First-principles data

When an AgCuGa2O4(11-20) slab in P-6m2 is calculated with DFT-r2SCAN, the surface energy γ is 1.1 J/m².
We ran DFT-r2SCAN on NdNi2Si2 in I4/mmm and found that its bulk modulus is 136 GPa.
When La3Th2Ti2N8 in C2/m is calculated with DFT-r2SCAN, the volume per atom is 15 Å³ per atom.
When Li3Mg13Al13As4Se8S20 in P-42m is calculated with DFT-r2SCAN, the rigidity modulus is 23 GPa and the tensile modulus is 61 GPa.
We ran G0W0@r2SCAN on KNaGa2Te4 in C2/c (against: water) and found that its calculated G₀W₀ quasiparticle band gap is 2.40 eV.
We ran r2SCAN+rVV10 on Na4Ag2MnCl8 in P4/nmm and found that its density is 3.20 g/cm3, its energy above the convex hull of competing phases is 6 meV/atom and its cohesive energy of the solid is 3.31 eV per atom.
We ran DFT-PBEsol on an A15 Mo3Ir(321) slab and found that its vacuum work function is 4.4 eV.
We ran DFT-r2SCAN on Zn19Sn(CN2)20 in P1 and found that its magnetization M is 0.0 μB/atom.
We ran DFT-r2SCAN on Lu2Hf3N6 in C2/m and found that its density is 11.02 g/cm3, its energy above the convex hull of competing phases is 22 meV/atom and its cohesive energy of the solid is 7.06 eV per atom.
We ran DFT-r2SCAN on Ba8Ta14WTcO48 in C2 and found that its ΔE_f is -3.2 eV per atom.
When GaAl3N4 in Cmcm is calculated with DFT-HSE06, the N_v*K* for holes (HSE06) is 2.5, the minimum effective mass of holes over all directions at the HSE06 level is 0.70 mₑ, the m_h* in the heaviest direction (HSE06) is 2.69 mₑ, the minimum vertical separation between the two highest valence bands near the VBM (HSE06) is 0.08 eV, the assured hole complexity factor calculated with the HSE06 hybrid functional is 2.5 and the assured valence-band density of states effective mass at the HSE06 level is 2.27 mₑ.
When an Y3Pd3Ga8(130) slab in Immm is calculated with DFT-r2SCAN, the vacuum work function is 4.1 eV.
When Ca6Hf13N19 in R-3 is calculated with DFT-r2SCAN, the density is 10.05 g/cm3, the energy above the convex hull of competing phases is 66 meV/atom, the cohesive energy of the solid is 6.70 eV per atom and the total DOS at the Fermi energy is 0.19 per eV per atom.
When the (10-11) surface of KW3Te3 in R-3 is calculated with r2SCAN+rVV10, the surface energy γ is 0.5 J/m².
When a Sn3GeO8(100) slab in Cmmm is calculated with DFT-r2SCAN, the surface energy γ is 1.2 J/m².
We ran DFT-r2SCAN on the (01-13) surface of MgTiV4O9 in P-3 and found that its surface energy γ is 1.5 J/m².
We ran DFT-HSE06 on CuHgPS4 in Pna2_1 and found that its calculated min. direct gap is 2.23 eV and its calculated energy gap including spin-orbit interaction is 2.17 eV.
We ran r2SCAN+rVV10 on BaAc2S4 in I-42d and found that its ΔE_f is -2.6 eV per atom.
We ran DFT-HSE06 on K3Bi2(PO4)3 in C2/c and found that its calculated min. direct gap is 5.34 eV and its calculated energy gap including spin-orbit interaction is 4.53 eV.
We ran DFT-r2SCAN on a NbCu2Au15In2(123) slab in C2/m and found that its vacuum work function is 5.0 eV.
We ran DFT-HSE06 on BaSi(BO3)2 in R-3c and found that its calculated min. direct gap is 6.78 eV.
We ran DFT-PBEsol on Lu2CuAl in P4/mmm and found that its bulk modulus is 78 GPa.
When CsCuZnAl4Ge4S12 in I-4 is calculated with r2SCAN+rVV10, the ΔE_f is -0.9 eV per atom.
When a CdAl3PbAs5(01-1) slab in P1 is calculated with DFT-r2SCAN (remark: may be polar), the surface energy γ is 0.8 J/m².